First-principles data

- PuRb2O2Cl4 [C2/m, #12], (100) face, top layer Rb, then O, from the bulk band edges: r2SCAN+rVV10 ionization potential 6.35 eV
- Zn2BaF6 [P-31m, #162], (10-10) face, top layer 2 F, then Zn, from the bulk band edges: DFT-HSE06 ionization potential 9.35 eV
- Mg2OSe [Pmmn], (001) surface, ending in MgSe over O, from the bulk band edges: DFT-r2SCAN ionization potential 5.56 eV
- Cd2MgS3 [Cmc2_1, #36], (110) face, top layer MgCdS2, then Cd2S2, from the bulk band edges: DFT-r2SCAN ionization potential 6.49 eV